Calculated properties

Q: What does r²SCAN on r²SCAN+rVV10 geometries give for a surface Ru atom (bonded to 9 Ru, and to C and Co of the adsorbate; 0.1 Å above the adsorbate-free surface's top heavy atom; one of 2 alike) beside intact adsorbed CoCp(CO)2 on pristine Ru(0001) (adsorbate coverage of 0.99 per nm²) (remark: at best metastable, as a reacted form is lower)?
A: The Bader atomic charge q(Ru) in the electronic ground state is 0.05 e and the Bader charge on core-ionised Ru, counting the hole's positive charge is -0.25 e.

Q: What does r²SCAN on r²SCAN+rVV10 geometries give for a surface Ru atom (bonded to 6 Al and 4 Ru, and to 2 C of the adsorbate; 0.2 Å above the adsorbate-free surface's top heavy atom; one of 2 alike) beside intact adsorbed Cr(CO)6 on bare (110) face of RuAl (adsorbate coverage of 1.00 per nm²) (remark: at best metastable, as a reacted form is lower)?
A: The Bader atomic charge q(Ru) in the electronic ground state is -1.04 e and the Bader charge on core-ionised Ru, counting the hole's positive charge is -1.01 e.